Calculations on orthorhombic ScCoRhSn in #47 with PBEsol yield a Poisson's ratio νH in the Hill approximation of 0.348, a longitudinal sound speed in the polycrystalline material of 5.073 km s⁻¹, a vt (polycrystal) of 2.446 km s⁻¹ and a θD from elastic constants of 329.0 K.
With PBEsol, we obtain for orthorhombic BaSrZr2O6 in #44 an ε∞ (isotropic average) of 4.812 and a n_avg (long-wavelength limit, mean over directions) of 2.194.
With HSE06, we obtain for a neutral vacant Ag site in cubic Rb2AgCoCl6 in #225 (40-atom cell) (remark: doubtful: the run may have ended in a false, metastable or unconverged electronic or spin state) a theoretical HOMO-LUMO gap of 0.000 eV, a M_tot per cell of 11 μ_B and a highest spin moment of any atom of 3.013 μ_B.
With PET-OMAD-S (machine-learned potential), we obtain for Nb replacing Ti (next to 6 Al, 2 Cu and 4 Ti) in orthorhombic Ti6CuAl5 in #65 (1 in 18) a ΔE_sub of 0.15 eV.
With rMS-RPBEl, we obtain for a neutral Ba vacancy (site 4 of 4) in Ba7Sb4O in C2/m (36-atom cell, from the pure elements) (remark: doubtful: it includes the strain energy of another functional's geometry) an E_form of 2.69 eV.
With r2SCAN, we obtain for Ag replacing Nb in rhombohedral perovskite potassium niobium oxide (1 in 7) a theoretical largest eigenvalue gap in the neighborhood of the Fermi level of 1.853 eV and a theoretical HOMO-LUMO gap of 0.604 eV.
Calculations on rhombohedral Ta2W2Mo in #166 with EAM (force field) yield a compression modulus of 250 GPa.
With LDA, we obtain for the tetragonal NiCu4Al5(101) surface in #123 (11.6 Å film) a density of states N(E) averaged over approximately EF ± 0.2 eV of 0.306 states/eV per atom.
With PBEsol, we obtain for tetragonal Cu4Rh2Ti5Al in #107 (remark: doubtful: the cell and its end members may not have kept one structure) a ΔE_mix vs. P4/mmm Cu2RhAl3 and P4/mmm Cu2RhTi3 of -31.59 meV atom⁻¹.
With r2SCAN, we obtain for Co replacing Cr (4-fold site) in tetragonal CuCr5Se8 in #119 (1 in 10) a density of states N(E) averaged over approximately EF ± 0.4 eV of 0.261 states/eV per atom, a DOS spin polarization near EF of 76.50 %, a M_tot per cell of 29 μ_B and a highest spin moment of any atom of 3.404 μ_B.
With HISS, we obtain for the (010) surface of MgCoGa2 in P21/c (10.7 Å film) an E_vac − EF of 4.57 eV.
With r2SCAN, we obtain for the (010) surface of Fe2P2O7 in C2/m (4.0 Å film) an ionization potential of 4.73 eV.